Simulation summary

Ag₂ScLa in P4/mmm, tetragonal by r2SCAN meta-GGA -> compression modulus 68 GPa